Simulation summary

crystal & space group & case & theory & result & measured \\
\hline
orthorhombic ordered In0.6Ga0.4As & Imm2, no. 44 & - & PBEsol & a 4.178 Å; b-axis length 20.89 Å; lattice constant c 5.928 Å; calculated density 5.511 g/cm3; mean nearest-neighbour distance 2.510 Å; average nearest-neighbor distance around Ga (CN = 4) 2.473 Å & - \\
orthorhombic NbW2MoSe8 & Pmm2, no. 25 & - & r2SCAN+D3(BJ) & a 3.343 Å; b-axis length 12.89 Å; lattice constant c 5.790 Å & - \\
hexagonal ordered Mg0.5Zn0.5Se & P63mc, no. 186 & - & PBE & a 4.144 Å; lattice constant c 13.56 Å; calculated density 4.079 g/cm3; mean nearest-neighbour distance 2.510 Å; shortest nearest-neighbor distance 2.481 Å & - \\
orthorhombic Li2GaAlO4 & C2221, no. 20 & Ti_Al center, 12.5% Ti doping & PBEsol & a 7.425 Å; b-axis length 7.472 Å; lattice constant c 6.315 Å; average distance from the dopant site to its 4 nearest neighbors 1.876 Å; atomic volume change ΔΩ/Ω0 1.144 % & - \\
trigonal InAlAsSb & P3m1, no. 156 & - & r2SCAN & a 4.329 Å; lattice constant c 21.36 Å & - \\
monoclinic InAlO3 & C2/m, no. 12 & - & PBE & a 13.03 Å; b-axis length 3.196 Å; lattice constant c 5.979 Å & - \\
trigonal Hf2N2S & P-3m1, no. 164 & - & PBE & a 3.588 Å; lattice constant c 6.426 Å & - \\
cubic Mo & Im-3m, no. 229 & - & PBE & a 3.158 Å; calculated density 10.11 g/cm3; mean nearest-neighbour distance 2.735 Å; shortest nearest-neighbor distance 2.735 Å & a = 3.147 Å (bcc, extrapolated to zero carbon content), density = 10.1 g/cm³ (293 K) \\
ThGe2 & Cmmm & Ba substituting for Th, 10% Ba & r2SCAN & a 4.011 Å; b-axis length 17.20 Å; lattice constant c 4.171 Å; average distance from the dopant site to its 10 nearest neighbors 3.275 Å; atomic volume change ΔΩ/Ω0 2.007 % & - \\
trigonal SnSi2Ge3 & P3m1, no. 156 & Ga_Si center (site 2 of 4), 1 in every 12 substituted & PBE & a 4.076 Å; lattice constant c 20.43 Å; average distance from the dopant site to its 4 nearest neighbors 2.503 Å; atomic volume change ΔΩ/Ω0 0.025 % & - \\
trigonal Ti3CN2 & P-3m1, no. 164 & - & PBE & a 3.025 Å; lattice constant c 7.409 Å; calculated density 5.192 g/cm3; mean nearest-neighbour distance 2.128 Å; shortest nearest-neighbor distance 2.123 Å & - \\
Heusler FeCo2Ge & Fm-3m, no. 225 & - & PBEsol & a 5.649 Å; calculated density 9.079 g/cm3; mean nearest-neighbour distance 2.446 Å; shortest nearest-neighbor distance 2.446 Å & a = 5.738 Å (298 K) \\